Q: What does a mean-field microkinetic model on r2SCAN+rVV10//rev-vdW-DF2 (worse than guessing on published processes) give for thermal ALD of Cu on Cu(111) from Cu(hfac)(cod), then AlH3(N(CH3)3) (doses: 10 Pa for 2 s then 100 Pa for 10 s, with 5 s purges, cod: 1,5-cyclooctadiene, hfac: hexafluoroacetylacetonate) (remark: this model missed its lab check; the precursor already loosens a ligand as it lands; the model has no sink for the precursor's carbon, so any that stays limits growth; unlimited, CVD-like growth from an endless supply of gas, off the film's composition, with solid AlF3 favoured; the co-reactant alone keeps depositing its own metal)?
A: The net Cu growth per cycle at 100 °C is 4.4 atoms/nm².